Computed values

## In₃AsS₃ in Cm, monoclinic
Boltzmann equation in r2SCAN+rVV10 results
share of the lattice thermal conductivity that is tunnelling between modes at 300 K by the Boltzmann equation in r2SCAN: 3.09 %
ratio of the best direction's lattice thermal conductivity to the worst's at 300 K by the Boltzmann equation in r2SCAN: 2.92
lattice thermal conductivity in its worst direction at 300 K by the Boltzmann equation in r2SCAN: 1.27 W/(m K)
mean width of the phonons, as a share of their frequency, at 300 K by the Boltzmann equation in r2SCAN: 2.55 %
mean lattice thermal conductivity at 300 K by the Boltzmann equation in r2SCAN: 2.48 W/(m K)

## magnesium mercury oxide MgHgO₂ in R3̄m, rhombohedral
r2SCAN+rVV10 results
density: 8.15 g/cm³
energy above competing phases: 2 meV/atom
cohesive energy: 3.79 eV/atom

## Pd₂PoTe in P6̄m2, hexagonal
anisotropic Eliashberg theory in r2SCAN results
superconducting temperature by anisotropic Eliashberg theory in r2SCAN: 2.3 K

## gold(I) chloride (AuCl) in I4₁/amd, tetragonal
r²SCAN results
net moment: 0.0 μB per atom

## strontium tin telluride SrSnTe₂ in C2/m, monoclinic
r²SCAN results
bulk modulus: 39 GPa

## gallium aluminum nitride GaAlN₂ in P3m1, trigonal, temperature: 300
r²SCAN results
lattice thermal conductivity along c at 300 K by the Boltzmann equation in r2SCAN: 134.41 W/(m K)

## KInOS in I2₁2₁2₁, orthorhombic
r²SCAN results
density: 3.60 g/cm³
energy above competing phases: 137 meV/atom
cohesive energy: 3.64 eV/atom

## DyInI₃Br in Pc, monoclinic
r2SCAN+rVV10 results
volume: 40 Å³ per atom

## iron oxide Fe₉O₁₀ in P1̄, triclinic
PBEsol+DMFT at 600 K with no U on the anions results
remark: with a gap that is probably too wide
photon energy at which an insulator's absorption reaches 5 per μm by DMFT: 3.5 eV
absorption coefficient at 633 nm by DMFT: 0.0 per μm
reflectance at 633 nm by DMFT: 12 %
gap of the paramagnet in DMFT's optics: 2.0 eV
solar absorptance of an insulator's 200 nm film by DMFT: 5 %

## thallium bismuth sulfide TlBiS₄ in Ibca, orthorhombic
HSE06 results
theoretical band gap: 0.8 eV

## TaMo₃ intermetallic in P4/nmm, tetragonal, (112) face
r²SCAN results
surface energy: 3.3 J/m²

## Zr₆C₅N in C2/m, monoclinic
r²SCAN results
resistivity at 300 K: 16 μΩ cm

## LiZnInAsP in Pmm2, orthorhombic
r²SCAN results
hole mass in the lightest direction: 0.10 mₑ
hole mass in the heaviest direction: 3.47 mₑ
density-of-states mass of the holes: 0.53 mₑ
holes' distance to the next band at their edge: 0.20 eV
holes' least distance to the next band, among the states near their edge: 0.12 eV
distance from the holes' edge to the other spin's: 0.00 eV

## calcium nickel aluminum germanide CaNiAl₄Ge₂ in R3̄m, rhombohedral, (101̄1) face, non-spin-polarized
r²SCAN results
surface energy: 1.2 J/m²

## Ti₂GeN in P6₃/mmc, hexagonal, spin-orbit: if heavy
phonons alone in r2SCAN, at 300 K results
phonon-limited resistivity at 300 K in r2SCAN, with any correction for spin-orbit coupling: 19.23 μΩ cm
mean free path of electrons at 300 K in r2SCAN, with any correction for spin-orbit coupling: 5.7 nm

## NaLiTlBi intermetallic in F4̄3m, cubic
r2SCAN+rVV10 results
shear modulus: 13 GPa
Young's modulus: 35 GPa

## NaBaMgGaSe4 in I-4
r²SCAN results
density: 4.31 g/cm³
energy above competing phases: 23 meV/atom
cohesive energy: 3.70 eV/atom

## SrCu2Sn2Te4 in Cm
HSE06 results
theoretical band gap: 0.6 eV

## MgNi2Mn3O8 in C2221, temperature: 300
Boltzmann equation in PET-OMat, on a structure that the potential relaxed and DFT didn't results
mean lattice thermal conductivity at 300 K by the Boltzmann equation in a learned potential: 15.85 W/(m K)
lattice thermal conductivity in its best direction at 300 K by the Boltzmann equation in a learned potential: 17.28 W/(m K)
lattice thermal conductivity in its worst direction at 300 K by the Boltzmann equation in a learned potential: 14.50 W/(m K)
ratio of the best direction's lattice thermal conductivity to the worst's at 300 K by the Boltzmann equation in a learned potential: 1.19
mean lattice thermal conductivity with one isotope of each element at 300 K by the Boltzmann equation in a learned potential: 15.97 W/(m K)
mean width of the phonons, as a share of their frequency, at 300 K by the Boltzmann equation in a learned potential: 0.97 %

## magnesium cadmium antimonide MgCdSb₄ in F222, orthorhombic, temperature: 600, bands: hse06, carriers: holes, doping: 19
strained cells' levels (r2SCAN, without spin-orbit coupling) results
holes' deformation potential: 1.2 eV

## Zr₅Mo intermetallic in C2/m, monoclinic, (111) face
r²SCAN results
surface energy: 1.8 J/m²

## LaCuO2 in R-3m, temperature: 300
Boltzmann equation in PET-MAD, on a structure that the potential relaxed and DFT didn't results
mean lattice thermal conductivity at 300 K by the Boltzmann equation in a learned potential: 14.70 W/(m K)
lattice thermal conductivity in its best direction at 300 K by the Boltzmann equation in a learned potential: 16.01 W/(m K)
lattice thermal conductivity in its worst direction at 300 K by the Boltzmann equation in a learned potential: 14.05 W/(m K)
ratio of the best direction's lattice thermal conductivity to the worst's at 300 K by the Boltzmann equation in a learned potential: 1.14
mean lattice thermal conductivity with one isotope of each element at 300 K by the Boltzmann equation in a learned potential: 14.75 W/(m K)
mean width of the phonons, as a share of their frequency, at 300 K by the Boltzmann equation in a learned potential: 2.64 %

## NiMn(CO₃)₂ in R3̄, rhombohedral
r2SCAN+U results
theoretical band gap: 3.3 eV

## TlAgBi₂SnSe₅ in R3m, rhombohedral
r2SCAN+rVV10 results
bulk modulus: 51 GPa

## ReOs2GaGe4 in Pnn2
HSE06 results
theoretical band gap: 1.2 eV

## holmium rhodium oxide HoRhO₃ in P2₁/m, monoclinic
r2SCAN+U results
energy of formation: -2.5 eV per atom

## hexagonal molybdenum phosphide
r2SCAN+D4 results
shear modulus: 150 GPa
Young's modulus: 371 GPa

## bismuth antimonide BiSb₃ in R3̄m, rhombohedral
r²SCAN results
energy of formation: 0.0 eV per atom

## Cs₂Ni₂(SeO₄)₃ in P2₁3, cubic, temperature: 300
r2SCAN+U results
remark: without scattering by spins
lattice thermal conductivity in its best direction at 300 K by the Boltzmann equation in r2SCAN+U: 1.16 W/(m K)
mean lattice thermal conductivity with one isotope of each element at 300 K by the Boltzmann equation in r2SCAN+U: 1.16 W/(m K)
lattice thermal conductivity along a at 300 K by the Boltzmann equation in r2SCAN+U: 1.16 W/(m K)
lattice thermal conductivity along b at 300 K by the Boltzmann equation in r2SCAN+U: 1.16 W/(m K)
lattice thermal conductivity along c at 300 K by the Boltzmann equation in r2SCAN+U: 1.16 W/(m K)

## Mg7Si2Bi2 in R-3m, temperature: 900, bands: hse06, carriers: holes, doping: 19
strained cells' levels (r2SCAN, without spin-orbit coupling) results
holes' deformation potential: 2.7 eV

## Fe3Co2Ir3 in P4mm, (101) surface
r²SCAN results
surface energy: 2.7 J/m²

## BaPdP2O7 in Pnma
r2SCAN+rVV10 results
volume: 13 Å³ per atom